Crystal	Space group	Case	Functional	Remark	Result
InGa2AsSb2	I-4m2	-0.5% uniaxial strain along [100]	DFT-LDA	-	energy relative to the unstrained cell 0.157 meV/atom; uniaxial stress, positive in tension -0.385 GPa
ordered Mg0.4Zn0.6O	Cm	+1.5% uniaxial strain along [100]	DFT-LDA	doubtful	hole mass (harmonic mean over directions) 0.745 m_e